Calculated properties

With HSE06, we obtain for V₂BiInO₈ [P2/c, no. 13] (periodic 2/2 multilayer) an onset of strong absorption (10 per μm) of 3.598 eV, a reflectance at 589 nm of 18.07 %, a refractive index at 589 nm of 2.479, an extinction coefficient at 589 nm of 0.000, a refractive index at 193 nm of 2.547 and an extinction coefficient at 193 nm of 1.129.
Calculations on YS₂ [Immm, no. 71] with r²SCAN yield an onset of strong absorption (10 per μm) of 3.458 eV, a reflectance at 589 nm of 22.14 %, a refractive index at 589 nm of 2.778, an extinction coefficient at 589 nm of 0.014, a refractive index at 193 nm of 2.066 and an extinction coefficient at 193 nm of 1.794.
With r²SCAN, we obtain for TiGeO₄ [Cmmm, no. 65] (periodic 1/1 multilayer) an onset of strong absorption (10 per μm) of 3.620 eV, a reflectance at 589 nm of 18.00 %, an extinction coefficient at 589 nm of 0.005 and a refractive index at 193 nm of 2.357.
With PBEsol, we obtain for GaAlCu₂S₄ [I4̄, no. 82] (periodic 1/1 multilayer) an onset of strong absorption (10 per μm) of 2.338 eV, a reflectance at 589 nm of 28.58 %, a refractive index at 589 nm of 3.287, an extinction coefficient at 589 nm of 0.173, a refractive index at 193 nm of 2.426 and an extinction coefficient at 193 nm of 1.852.
Calculations on Sr₂SiGeO₆ [Pmma, no. 51] (periodic 2/2 multilayer) with HSE06 yield an onset of strong absorption (10 per μm) of 6.723 eV, a reflectance at 589 nm of 9.973 %, a refractive index at 589 nm of 1.923, an extinction coefficient at 589 nm of 0.000, a refractive index at 193 nm of 2.070 and an extinction coefficient at 193 nm of 0.132.
With PBEsol, we obtain for chalcopyrite AlCuS₂ an onset of strong absorption (10 per μm) of 2.971 eV, a reflectance at 589 nm of 25.00 %, a refractive index at 589 nm of 2.997, an extinction coefficient at 589 nm of 0.089, a refractive index at 193 nm of 3.082 and an extinction coefficient at 193 nm of 1.723. In experiments on AlCuS2 (I-42d), the refractive index is 2.4 (chalcopyrite).
Calculations on ZnMgSr₂P₂F₂ [P4̄m2, no. 115] (periodic 1/1 multilayer) with PBEsol yield an onset of strong absorption (10 per μm) of 2.864 eV, a reflectance at 589 nm of 26.21 %, a refractive index at 589 nm of 3.094, an extinction coefficient at 589 nm of 0.106, a refractive index at 193 nm of 0.887 and an extinction coefficient at 193 nm of 1.989.
With r²SCAN, we obtain for ScYC₃N₆ [Cm, no. 8] (periodic 1/1 multilayer) an onset of strong absorption (10 per μm) of 3.454 eV, a reflectance at 589 nm of 17.13 %, a refractive index at 589 nm of 2.413, an extinction coefficient at 589 nm of 0.000, a refractive index at 193 nm of 1.971 and an extinction coefficient at 193 nm of 1.005.
Calculations on CuBSeS [P4̄, no. 81] (periodic 2/2 multilayer) with evGW0@PBEsol yield an onset of strong absorption (10 per μm) of 3.307 eV, a reflectance at 589 nm of 25.61 %, a refractive index at 589 nm of 3.049, an extinction coefficient at 589 nm of 0.000, a refractive index at 193 nm of 2.489 and an extinction coefficient at 193 nm of 1.091.
Calculations on Na₂K₂PoTe [P4/nmm, no. 129] (periodic 2/2 multilayer) with HSE06 yield an onset of strong absorption (10 per μm) of 3.482 eV, a reflectance at 589 nm of 15.46 %, a refractive index at 589 nm of 2.296, an extinction coefficient at 589 nm of 0.004, a refractive index at 193 nm of 1.448 and an extinction coefficient at 193 nm of 1.732.
Calculations on SrSiO₃ [Pm3̄m, no. 221] with r²SCAN yield an onset of strong absorption (10 per μm) of 7.508 eV, a reflectance at 589 nm of 9.999 %, a refractive index at 589 nm of 1.925, an extinction coefficient at 589 nm of 0.000, a refractive index at 193 nm of 2.151 and an extinction coefficient at 193 nm of 0.102. In experiments on SrSiO3 (monoclinic), the refractive index is 1.637 (at 589 nm, larger of two listed indices).
With HSE06, we obtain for CaBiSbO4 [Cm] (1 + 1 superlattice) an onset of strong absorption (10 per μm) of 4.143 eV, a reflectance at 589 nm of 15.64 %, a refractive index at 589 nm of 2.308, an extinction coefficient at 589 nm of 0.000, a refractive index at 193 nm of 2.495 and an extinction coefficient at 193 nm of 1.218.
Calculations on Cd₄S₂SeTe [I4̄, no. 82] with HSE06 yield an onset of strong absorption (10 per μm) of 3.365 eV, a reflectance at 589 nm of 18.39 %, a refractive index at 589 nm of 2.475, an extinction coefficient at 589 nm of 0.236, a refractive index at 193 nm of 2.391 and an extinction coefficient at 193 nm of 1.767.
With r²SCAN, we obtain for Mg3ZnSe2S2 [Pm] (2 + 2 superlattice) an onset of strong absorption (10 per μm) of 4.159 eV, a reflectance at 589 nm of 14.96 %, a refractive index at 589 nm of 2.261, an extinction coefficient at 589 nm of 0.000, a refractive index at 193 nm of 2.562 and an extinction coefficient at 193 nm of 1.715.
Calculations on Cu₄Ge₂TeSSe₄ [Cm, no. 8] (periodic 1/1 multilayer) with r²SCAN yield an onset of strong absorption (10 per μm) of 1.077 eV, a reflectance at 589 nm of 34.42 %, a refractive index at 589 nm of 3.144, an extinction coefficient at 589 nm of 1.416, a refractive index at 193 nm of 2.172 and an extinction coefficient at 193 nm of 1.740.
With rev-vdW-DF2, we obtain for AgTlS [P4/nmm, no. 129] an onset of strong absorption (10 per μm) of 1.047 eV, a reflectance at 589 nm of 37.64 %, a refractive index at 589 nm of 3.749, an extinction coefficient at 589 nm of 1.222, a refractive index at 193 nm of 1.546 and an extinction coefficient at 193 nm of 2.094.
Calculations on CuHg2BSe2S2 [P-4] (2 + 2 superlattice) with HSE06 yield an onset of strong absorption (10 per μm) of 1.999 eV, a reflectance at 589 nm of 31.40 %, a refractive index at 589 nm of 3.452, an extinction coefficient at 589 nm of 0.553, a refractive index at 193 nm of 2.251 and an extinction coefficient at 193 nm of 1.632.
Calculations on Cd₂Zn₂S₂SeTe [C2, no. 5] (periodic 1/1 multilayer) with mTASK yield an onset of strong absorption (10 per μm) of 3.876 eV, a reflectance at 589 nm of 16.21 %, a refractive index at 589 nm of 2.348, an extinction coefficient at 589 nm of 0.000, a refractive index at 193 nm of 2.453 and an extinction coefficient at 193 nm of 1.297.
Calculations on Al₂SeSBrCl [Pm, no. 6] (periodic 2/2 multilayer) with CAM-B3LYP (remark: doubtful: the k-mesh, or the interpolation on it, may be too coarse) yield an onset of strong absorption (10 per μm) of 8.623 eV, a reflectance at 589 nm of 8.069 %, a refractive index at 589 nm of 1.794, a refractive index at 193 nm of 2.023 and an extinction coefficient at 193 nm of 0.000.
With LAK, we obtain for ZrGeO₄ [I4₁/a, no. 88] an onset of strong absorption (10 per μm) of 4.916 eV, a reflectance at 589 nm of 12.82 %, a refractive index at 589 nm of 2.116, an extinction coefficient at 589 nm of 0.000, a refractive index at 193 nm of 2.660 and an extinction coefficient at 193 nm of 0.671.
With r²SCAN, we obtain for InScK₂O₄ [P6̄m2, no. 187] (periodic 2/2 multilayer) an onset of strong absorption (10 per μm) of 4.799 eV, a reflectance at 589 nm of 10.50 %, a refractive index at 589 nm of 1.959, an extinction coefficient at 589 nm of 0.000, a refractive index at 193 nm of 2.089 and an extinction coefficient at 193 nm of 0.554.
With GAM, we obtain for InScN₂ [Cmmm, no. 65] (periodic 1/1 multilayer) an onset of strong absorption (10 per μm) of 3.006 eV, a reflectance at 589 nm of 23.50 %, a refractive index at 589 nm of 2.882, an extinction coefficient at 589 nm of 0.021, a refractive index at 193 nm of 1.536 and an extinction coefficient at 193 nm of 2.101.
Calculations on AlSb [P4₂/mnm, no. 136] with PBEsol+D3(BJ) yield an onset of strong absorption (10 per μm) of 2.143 eV, a reflectance at 589 nm of 41.23 %, a refractive index at 589 nm of 4.552, an extinction coefficient at 589 nm of 0.396, a refractive index at 193 nm of 0.712 and an extinction coefficient at 193 nm of 2.212. When AlSb (cubic, F-43m) is measured, the refractive index is 3.3 (at 1058 nm).
Calculations on Ga₄Se₄TeS [Imm2, no. 44] (periodic 1/1 multilayer) with BEEF-vdW yield an onset of strong absorption (10 per μm) of 2.664 eV, a reflectance at 589 nm of 24.83 %, a refractive index at 589 nm of 2.984, an extinction coefficient at 589 nm of 0.080, a refractive index at 193 nm of 1.840 and an extinction coefficient at 193 nm of 2.032.
With r²SCAN, we obtain for GaAlSc₂N₄ [Pm, no. 6] (periodic 1/1 multilayer) an onset of strong absorption (10 per μm) of 4.160 eV, a reflectance at 589 nm of 18.39 %, a refractive index at 589 nm of 2.502, an extinction coefficient at 589 nm of 0.000, a refractive index at 193 nm of 2.394 and an extinction coefficient at 193 nm of 1.860.
With HSE06, we obtain for Ag₂Tl₂SeS [P4mm, no. 99] (periodic 1/1 multilayer) an onset of strong absorption (10 per μm) of 1.637 eV, a reflectance at 589 nm of 32.01 %, a refractive index at 589 nm of 3.512, an extinction coefficient at 589 nm of 0.551, a refractive index at 193 nm of 1.892 and an extinction coefficient at 193 nm of 1.933.
With TASK, we obtain for cubic perovskite AlYO₃ an onset of strong absorption (10 per μm) of 6.075 eV, a reflectance at 589 nm of 10.14 %, a refractive index at 589 nm of 1.935, an extinction coefficient at 589 nm of 0.000, a refractive index at 193 nm of 2.695 and an extinction coefficient at 193 nm of 0.364. When AlYO3 (perovskite) is measured, the refractive index is 1.94 (emission peak 347 nm).
With WC, we obtain for NbTaK₂O₆ [R3m, no. 160] (periodic 1/1 multilayer) an onset of strong absorption (10 per μm) of 3.134 eV, a reflectance at 589 nm of 17.64 %, a refractive index at 589 nm of 2.448, an extinction coefficient at 589 nm of 0.000, a refractive index at 193 nm of 1.119 and an extinction coefficient at 193 nm of 0.682. Measurements on KTa0.5Nb0.5O3 (alloy) find a refractive index of 2.275 (film, at 488 nm).
With N12-SX, we obtain for AuCuRb₂C₄ [P4/mmm, no. 123] (periodic 1/1 multilayer) an onset of strong absorption (10 per μm) of 3.093 eV, a reflectance at 589 nm of 11.96 %, a refractive index at 589 nm of 2.057, an extinction coefficient at 589 nm of 0.000, a refractive index at 193 nm of 1.326 and an extinction coefficient at 193 nm of 0.569.
With r²SCAN, we obtain for Ga₂Te₃ [I4₁md, no. 109] an onset of strong absorption (10 per μm) of 2.472 eV, a reflectance at 589 nm of 28.53 %, a refractive index at 589 nm of 3.279, an extinction coefficient at 589 nm of 0.202, a refractive index at 193 nm of 1.582 and an extinction coefficient at 193 nm of 2.184.
Calculations on Rb2Pb2AsBi [P3m1] with PBEsol yield an onset of strong absorption (10 per μm) of 1.016 eV, a reflectance at 589 nm of 40.44 %, a refractive index at 589 nm of 3.603, an extinction coefficient at 589 nm of 1.734, a refractive index at 193 nm of 0.829 and an extinction coefficient at 193 nm of 1.414.
With PBEsol, we obtain for ZnMg₃S₄ [P4̄3m, no. 215] an onset of strong absorption (10 per μm) of 3.889 eV, a reflectance at 589 nm of 16.50 %, a refractive index at 589 nm of 2.368, an extinction coefficient at 589 nm of 0.000, a refractive index at 193 nm of 2.162 and an extinction coefficient at 193 nm of 1.845.